DFT results

the reaction O2* → 2 O* on Si-terminated tetragonal MoSi2(112) precovered with 7.3 O per nm², 1.24 nm² cell / optB88-vdW//rev-vdW-DF2 (remark: not checked against measurements; the surface itself rearranges; the layer rearranges into a lower form than its reference; an adsorbed state may be short-lived; it may split as it lands; the layer has a lower arrangement that the search missed; may include a further rebuilding of the surface) / energy of reaction with all species adsorbed separately: -5.67 eV
CH3C(C)CC(CH)CH3(a) → CH3C(C)CCCH3(a) + CH(a) on the ruthenium (10-11) surface / r2SCAN+rVV10//rev-vdW-DF2 (remark: not checked against measurements) / energy of reaction with all species adsorbed separately: -0.85 eV
reaction TaCl5* + AlI2* → TaCl4* + AlClI2* on the Al-terminated Al3Ta(110) surface / optB88-vdW//rev-vdW-DF2 (remark: this method puts whole depositions too far uphill; the program warned about an electronic state) / energy of reaction with all species adsorbed separately: -1.34 eV
CH2CHC(ads) → CHCHC(ads) + H(ads) on TiN(100) with mixed N/Ti termination / RPBE//rev-vdW-DF2 (remark: not checked against measurements) / energy of reaction with all species adsorbed separately: 0.97 eV